{"formula": "BeMn₃Ta₂", "sg": "R-3m, No. 166", "xc": "MACE-MPA-0 (machine-learned potential)", "remark": "without LO-TO splitting", "highest optical phonon frequency at Γ [cm-1]": 497}